compound  space group  method  result
NiPtCu  P4/nmm  DFT (r2SCAN)  interband ε2 (3 eV) 11; interband ε2 (5 eV) 5.4
RuCuGa2  Cmme  DFT (r2SCAN)  interband ε2 (3 eV) 18; interband ε2 (5 eV) 12
Sc2MgRh4Al  P4/mmm  DFT (r2SCAN)  interband ε2 (0.5 eV) 56; interband ε2 (0.75 eV) 49; interband ε2 (1 eV) 37; interband ε2 (1.25 eV) 33; interband ε2 (1.5 eV) 25; interband ε2 (2 eV) 13
MgHf2Zr2  C2/c  DFT (r2SCAN)  interband ε2 (3 eV) 16; interband ε2 (5 eV) 6.1
SmAuAs2  Pnma  DFT (r2SCAN)  interband ε2 (3 eV) 17; interband ε2 (5 eV) 9.0
BaMg9Al3  C2/m  DFT (r2SCAN)  interband ε2 (3 eV) 7.0; interband ε2 (5 eV) 1.7
La2Ni3AlSi4  P-4m2  DFT (r2SCAN)  interband ε2 (3 eV) 15; interband ε2 (5 eV) 13
RuO2 (ruthenium dioxide)  P42/mnm  DFT (r2SCAN)  interband ε2 (0.5 eV) 17; interband ε2 (0.75 eV) 23; interband ε2 (1 eV) 19; interband ε2 (1.25 eV) 18; interband ε2 (1.5 eV) 17; interband ε2 (2 eV) 9.6
VRh2Ir  Ama2  DFT (r2SCAN)  interband ε2 (3 eV) 30; interband ε2 (5 eV) 8.4
Sc6PN2S3  C2/m  DFT (r2SCAN)  interband ε2 (0.5 eV) 55; interband ε2 (0.75 eV) 22; interband ε2 (1 eV) 8.5; interband ε2 (1.25 eV) 5.6; interband ε2 (1.5 eV) 6.5; interband ε2 (2 eV) 4.5
Zr2IrAl8  P4/mmm  DFT (r2SCAN)  interband ε2 (0.5 eV) 44; interband ε2 (0.75 eV) 30; interband ε2 (1 eV) 31; interband ε2 (1.25 eV) 24; interband ε2 (1.5 eV) 17; interband ε2 (2 eV) 19
Pd5Ag  Cmmm  DFT (r2SCAN)  interband ε2 (0.5 eV) 88; interband ε2 (0.75 eV) 54; interband ε2 (1 eV) 40; interband ε2 (1.25 eV) 30; interband ε2 (1.5 eV) 25; interband ε2 (2 eV) 17
La2RhIn3  Pmm2  DFT (r2SCAN)  interband ε2 (0.5 eV) 54; interband ε2 (0.75 eV) 39; interband ε2 (1 eV) 30; interband ε2 (1.25 eV) 23; interband ε2 (1.5 eV) 24; interband ε2 (2 eV) 15
La2Pd2Si  C2/c  DFT (r2SCAN)  interband ε2 (3 eV) 11; interband ε2 (5 eV) 9.9
Sr2Pt4AuGe3  P-4m2  DFT (r2SCAN)  interband ε2 (0.5 eV) 67; interband ε2 (0.75 eV) 47; interband ε2 (1 eV) 28; interband ε2 (1.25 eV) 21; interband ε2 (1.5 eV) 17; interband ε2 (2 eV) 11
SrMgAuGe2  I-4m2  DFT (r2SCAN)  interband ε2 (3 eV) 13; interband ε2 (5 eV) 7.3
HfRu2Al10  Cmcm  DFT (r2SCAN)  interband ε2 (0.5 eV) 53; interband ε2 (0.75 eV) 58; interband ε2 (1 eV) 45; interband ε2 (1.25 eV) 32; interband ε2 (1.5 eV) 28; interband ε2 (2 eV) 26
Y3Mg3RhPd2  P-62m  DFT (r2SCAN)  interband ε2 (0.5 eV) 92; interband ε2 (0.75 eV) 55; interband ε2 (1 eV) 41; interband ε2 (1.25 eV) 25; interband ε2 (1.5 eV) 21; interband ε2 (2 eV) 11
HfNbCu2Si4  P4mm  DFT (r2SCAN)  interband ε2 (0.5 eV) 22; interband ε2 (0.75 eV) 27; interband ε2 (1 eV) 34; interband ε2 (1.25 eV) 26; interband ε2 (1.5 eV) 26; interband ε2 (2 eV) 31
Ca6Rh2Pt  Immm  DFT (r2SCAN)  interband ε2 (0.5 eV) 50; interband ε2 (0.75 eV) 41; interband ε2 (1 eV) 34; interband ε2 (1.25 eV) 22; interband ε2 (1.5 eV) 18; interband ε2 (2 eV) 13
Sr2Au4GaSi3  P-4m2  DFT (r2SCAN)  interband ε2 (3 eV) 8.1; interband ε2 (5 eV) 6.2
FeCoGa2  P4/mmm  DFT (r2SCAN)  interband ε2 (3 eV) 13; interband ε2 (5 eV) 11
ZrRuIrIn  F-43m  DFT (r2SCAN)  interband ε2 (0.5 eV) 18; interband ε2 (0.75 eV) 19; interband ε2 (1 eV) 25; interband ε2 (1.25 eV) 29; interband ε2 (1.5 eV) 32; interband ε2 (2 eV) 23
Sc2NiZn16  R3m  DFT (r2SCAN)  interband ε2 (0.5 eV) 130; interband ε2 (0.75 eV) 65; interband ε2 (1 eV) 37; interband ε2 (1.25 eV) 27; interband ε2 (1.5 eV) 22; interband ε2 (2 eV) 21